{"compound": "RuAsTe", "space_group": "P2_1/c", "method": "DFT-r2SCAN", "magnetization M [μB per atom]": 0.00}